Task: estimate the PBEsol+DMFT result for YCoSi2 [Cmcm] (constrained to the LaCoSi2 lattice).
Answer: largest lasting magnetic moment of any d shell in the paramagnetic regime 0.333 μB, instantaneous d-shell moment (maximum over sites) 1.395 μB and mass enhancement factor 1.511

Task: estimate the SCAN+rVV10 result for CoSi2 [I4/mcm] (at 6 GPa).
Answer: DOS within ~0.2 eV of EF 0.303 states/eV per atom

Task: estimate the GGA-PBEsol result for TiAu2Ga [Fm-3m].
Answer: mean Fermi velocity ⟨vF⟩ 4.170 10⁵ m/s, elastic modulus C11 150.7 GPa, elastic modulus C12 154.2 GPa and elastic modulus C44 59.90 GPa

Q: What does r²SCAN give for HfCuSn [P63mc]?
A: The lowest zone-center optical phonon frequency (negative if imaginary) is 93.36 cm⁻¹.